DFT results

Crystal  Symmetry  Case  Theory  Remark  Result
rutile SnO2  No. 136  (H_i–Zn_Sn) defect complex, lowest-energy structure taken separately for each charge  HSE06  the supercell may bias an open shell's anisotropy; not checked against measurements  change in defect formation energy at -1.5% volumetric strain under hydrostatic deformation, charge state 0 74 meV; change in defect formation energy at +1.5% volumetric strain under hydrostatic deformation, charge state 0 -82 meV; strain-induced shift in formation energy under -2% in-plane biaxial strain on (001), charge state q = 0 168 meV; strain-induced shift in formation energy under +2% in-plane biaxial strain on (001), charge state q = 0 -210 meV; formation enthalpy change of the defect in charge state 0 with uniaxial loading along [100] to -1% strain, preferred orientation 13 meV; formation enthalpy change of the defect in charge state 0 with uniaxial loading along [100] to +1% strain, preferred orientation -26 meV
argutite (GeO2)  -  vanadium atom occupying a Ge lattice site, lowest-energy structure taken separately for each charge  HSE06  not checked against measurements  formation energy relative to the unstrained crystal at -1.5% hydrostatic volume strain, charge +1, Fermi energy at the valence band edge 29 meV; formation energy relative to the unstrained crystal at +1.5% hydrostatic volume strain, charge +1, Fermi energy at the valence band edge -36 meV; E_form(ε_biax = -2%) − E_form(ε_biax = 0), (001) plane, q = +1, EF = EV 67 meV; E_form(ε_biax = +2%) − E_form(ε_biax = 0), (001) plane, q = +1, EF = EV -132 meV; change in defect formation energy at -1% strain under uniaxial stress along [100], charge state +1, Fermi level at the VBM 5 meV; change in defect formation energy at +1% strain under uniaxial stress along [100], charge state +1, Fermi level at the VBM -20 meV
wurtzite GaN  No. 186  (Ca_Ga–Ca_Ga) defect complex, lowest-energy structure taken separately for each charge  HSE06  not checked against measurements  formation energy relative to the unstrained crystal at -1.5% hydrostatic volume strain, charge -1, Fermi energy at the valence band edge 420 meV; formation energy relative to the unstrained crystal at +1.5% hydrostatic volume strain, charge -1, Fermi energy at the valence band edge -414 meV; E_form(ε_biax = -2%) − E_form(ε_biax = 0), (001) plane, q = -1, EF = EV 942 meV; E_form(ε_biax = +2%) − E_form(ε_biax = 0), (001) plane, q = -1, EF = EV -1173 meV; E_form(ε = -1%) − E_form(ε = 0), uniaxial σ ∥ [100], q = -1, EF = EV, lowest-energy orientation 122 meV; E_form(ε = +1%) − E_form(ε = 0), uniaxial σ ∥ [100], q = -1, EF = EV, lowest-energy orientation -216 meV
monoclinic ZrO2  P21/c  Ta on Zr's site next to interstitial H, in its lowest form at each charge  HSE06  not checked against measurements  change in defect formation energy at -1.5% volumetric strain under hydrostatic deformation, charge state 0 -53 meV; change in defect formation energy at +1.5% volumetric strain under hydrostatic deformation, charge state 0 55 meV; strain-induced shift in formation energy under -2% in-plane biaxial strain on (001), charge state q = 0 52 meV; strain-induced shift in formation energy under +2% in-plane biaxial strain on (001), charge state q = 0 -21 meV; formation energy change ΔE_form of the defect in charge state 0 (uniaxial stress ∥ [100], -1% strain) -6 meV; formation energy change ΔE_form of the defect in charge state 0 (uniaxial stress ∥ [100], +1% strain) 4 meV